Crystal & Space group & System & experiment & Method & Remark & Computed band-gap energy [eV] \\
\hline
NaPSeTe & P3m1, #156 & - & - & HSE06@PBE & - & 0.29 \\
NaMgSb & P4/nmm, #129 & - & - & DFT-PBE & - & 0.93 \\
Cr₂In & I4/mmm, #139 & applied [100]–[001] shear of +5.4% & - & LDA+SOC & - & 0.00 \\
K₂BiNbO₆ & Fm3̄m, #225 & constrained to the K₂TaNbO₆ lattice & - & HSE06@PBE & - & 2.98 \\
Si₂GeO₆ & C222, #21 & under 10 GPa & - & PBEsol+D3(BJ) & doubtful: it relaxed to a cell whose proportions differ from the given one's by over 8% & 4.55 \\
TiO₂ & Fd3̄m, #227 & (001) in-plane biaxial strain of +2.25% & TiO2 (TiO2(B)): band gap = 3.0 eV (n-type) & DFT-HSE06 & - & 4.90 \\
ordered Nb₀.₅Ta₀.₅C & R3̄m, #166 & - & - & DFT-r2SCAN & - & 0.00 \\
BaCaVO₄ & I4mm, #107 & +3% biaxial strain in (100), no Poisson relaxation & - & DFT-PBEsol & - & 0.00 \\